Within MACE-MPA-0 (machine-learned potential), Ca₂MgRh₂ (C2/m) is found to have an incompressibility of 59 GPa.
Within PET-OMat-S (machine-learned potential), Cs₂MgSn (Cmcm) is found to have an incompressibility of 10 GPa.
InGaAlP₃ (Cc) was studied in PBEsol, where its incompressibility equals 79 GPa.
Within PET-MAD-S 1.6 (machine-learned potential), ZrTa7C4 (P3m1) is found to have an incompressibility of 233 GPa.
Within PBEsol, Ti₄InSiC₂ (P6̄m2) is found to have an incompressibility of 156 GPa.
MgV2Ir3 (P4/mmm) was studied in PBEsol, where its incompressibility equals 216 GPa.
Within MACE-MPA-0 (machine-learned potential), ordered BaSn₀.₅Ge₀.₅ (Amm2) is found to have an incompressibility of 33 GPa.
Nb₃Hg₂ (I4/mmm) was studied in PET-MAD-S 1.6 (machine-learned potential), where its incompressibility equals 120 GPa.
NiAg₂Cu₄ (I4mm) was studied in EAM (force field) (remark: doubtful: it relaxed to a cell whose proportions differ from the given one's by over 8%), where its incompressibility equals 111 GPa.
Within PET-MAD-S 1.6 (machine-learned potential), SrLu₂F₈ (C2/m) is found to have an incompressibility of 93 GPa.
Within PBEsol, Ba₂IrPdIn₄ (Amm2) is found to have an incompressibility of 50 GPa.
V₅Co₈ (R3̄m) was studied in PET-OMat-S (machine-learned potential), where its incompressibility equals 195 GPa.
Ni₆In₂SnSb (P6̄m2) was studied in PBEsol, where its incompressibility equals 142 GPa.
MgCdTe2 (I-42d) was studied in r2SCAN, where its incompressibility equals 39 GPa.
Na₂HfI₆ (R3̄) was studied in PET-OMat-S+D3(BJ) (machine-learned potential), where its incompressibility equals 13 GPa.
Within PET-OMAD-S (machine-learned potential), SrTl₂AsP (P1) is found to have an incompressibility of 42 GPa.
Mn3FeCoPd2Ni (C2/m) was studied in PBEsol, where its incompressibility equals 169 GPa.
SrCF (C2/m) was studied in PBEsol, where its incompressibility equals 56 GPa.
Within r2SCAN, HfZrTi₂As₂ (Cmcm) is found to have an incompressibility of 148 GPa.
Within r2SCAN, La₄RuCuAu₂ (Pmm2) is found to have an incompressibility of 64 GPa.
ZrGeO4 (I41/a) was studied in HSE06, where its incompressibility equals 231 GPa. Experiment gives ZrGeO4 (I41/a) a bulk modulus of 238 GPa.
Within PET-OMat-S (machine-learned potential), ordered NiSi₀.₁₂₅Ge₀.₈₇₅ (R3) is found to have an incompressibility of 131 GPa.
Within PBEsol, ordered Ta₀.₇₅Nb₀.₂₅B (Pm3̄m) is found to have an incompressibility of 264 GPa.
Zr₃CP (Cmcm) was studied in PET-MAD-S 1.6 (machine-learned potential), where its incompressibility equals 142 GPa.